First-principles data

Q: What does DFT-PBE give for Ge3Si2 (R3m) (biaxially strained by -1.6% in the (0001) plane)?
A: The mean electron mass is 0.29 m_e.

Task: estimate the DFT-PBEsol result for BaSrTi2O6 (P4/mmm) (in the unit cell of BaSrHf2O6).
Answer: mean electron mass 0.64 m_e

Q: What does DFT-PBEsol give for rhombohedral BiFeO3 (R3c) (-0.75% biaxial strain in the (0001) plane) (remark: doubtful)?
A: The mean electron mass is 4.83 m_e.

Q: What does DFT-PBE give for Cd3SeTe2 (P3m1) (remark: doubtful: the gap is so narrow that the bands may be inverted)?
A: The mean electron mass is 0.04 m_e.

Q: What does LDA+U give for CdHfMoO6 (P312)?
A: The mean electron mass is 1.28 m_e.

Task: estimate the DFT-PBEsol result for monoclinic AlNbO4 (C2/m) (+1% uniaxial deformation along [001], cell otherwise fixed) (remark: doubtful).
Answer: mean electron mass 1.30 m_e

Q: What does DFT-PBEsol give for SnSiO4 (I-4) (in the unit cell of GeSiO4)?
A: The mean electron mass is 0.53 m_e.

Task: estimate the SCAN result for Mg3S2Se (P-6m2).
Answer: mean electron mass 0.53 m_e

Q: What does DFT (LDA) give for SnSiC2 (P-4m2)?
A: The mean electron mass is 0.30 m_e.

Task: estimate the GLLB-SC result for GeSiO4 (C2221) (uniaxially strained by +1% along [001]).
Answer: mean electron mass 0.59 m_e

Q: What does GLLB-SC give for WMoSe2Te2 (P3m1) (+2.25% shear strain between [11-20] and [0001]) (remark: doubtful: the differences between the cells may be largely numerical noise or rounding)?
A: The mean electron mass is 0.47 m_e.

Task: estimate the DFT-PBEsol result for Ba2ZrTiO6 (P4/mmm) (+1% biaxial strain parallel to (100), zero out-of-plane strain) (remark: doubtful).
Answer: mean electron mass 0.68 m_e